At the PBEsol level, ScGa5B2N8 in P3m1 shows a volume per atom of 10.4 A^3/atom.

According to LDA, Ge2Pb3ZnO6 in P4mm, no. 99 has a calculated band gap of 0.90 eV.

At the PBEsol level, the Ti-Al-Mo compound TiAlMo12 in P2/m, no. 10 (P = 3 GPa) shows a N(E) within ~0.4 eV of EF of 0.611 states/eV per atom.

According to HSE06, barium titanium oxide (Ba6TiO8) in Fm-3m, no. 225 has a polycrystalline longitudinal elastic wave velocity vl of 5.049 km s⁻¹, a transverse acoustic velocity vT in polycrystalline form of 2.801 km s⁻¹ and a Debye temperature (elastic) of 342.4 K.

According to PBEsol, magnesium zinc cadmium selenide (Mg4ZnCdSe6) in C2, no. 5 has a formation energy of -0.97 eV per atom.

According to PBEsol, the Zr-Co compound ZrCo2 in Fd-3m, no. 227 has a lowest q = 0 optical phonon frequency ν_opt (minus sign if imaginary) of 106.0 cm-1.

At the r²SCAN level, barium lanthanum tantalum oxide (Ba2LaTaO6) in C2/m, no. 12 (uniaxial ε_[100] = +1%, ε⊥ = 0) shows a mean nearest-neighbor separation of 2.186 Å, a minimum distance from La to its nearest neighbors of 2.385 Å and a longest La–X distance (X = first-shell neighbor) of 2.409 Å.

According to HSE06, AuCuRb2Cl2Br4 in I4/mmm, no. 139 has a formation energy of -1.08 eV per atom.

According to PBEsol, Ti2Co2SiGe in Pm (Pm order with 42% unlike pairs) has a N(E) within ~0.4 eV of EF of 0.768 states/eV per atom and an E_rel (reference: Pmc21 ordering, 25% unlike pairs) of 0.151 meV atom⁻¹.

At the r²SCAN level, Ni8AgAu in P2/m shows a magnetic moment per atom of 0.58 μB/atom.

According to HSE06, calcium europium iron silicide (CaEuFe4Si4) in Cmmm, no. 65 (-3% (010) biaxial strain) has a magnetic moment per atom of 1.81 μB/atom.

According to r²SCAN, magnesium cadmium telluride (MgCd2Te3) in Cc, no. 9 (+0.5% uniaxial deformation along [010]) has a volume per atom of 34.8 A^3/atom.

According to PBEsol, the Sr-Mg-Co-Ga compound SrMgCoGa2 in P4/mmm, no. 123 (AFM stacking of FM (110) layers) has a calculated band gap of 0.00 eV.

According to WC, Zn2Cd3Se2Te3 in R3m, no. 160 (shear strain of +6.75% between the [1-100] and [0001] directions) has a calculated band gap of 0.32 eV.

At the PBEsol level, AuK4I2Cl in P-1, no. 2 shows a volume per atom of 38.2 A^3/atom.

According to PBEsol, copper gallium aluminum sulfide (Cu2GaAlS4) in I-4, no. 82 (-1.5% uniaxial deformation along [110]) has a directionally averaged hole effective mass (harmonic mean) of 0.505 mₑ, a ΔE vs. the undeformed cell of 1.369 meV atom⁻¹ and a uniaxial stress (tension positive) of -1.536 GPa.